the study of adsorption in HSE06+D4 (starting from r2SCAN's structures) predicts that the (001) surface of Pd3Sn4 in C2/m has an adsorption energy of H by HSE06+D4 of -0.03 eV, an adsorption energy of CO by HSE06+D4 of -0.90 eV and an adsorption energy of H less that of CO by HSE06+D4 of 0.87 eV.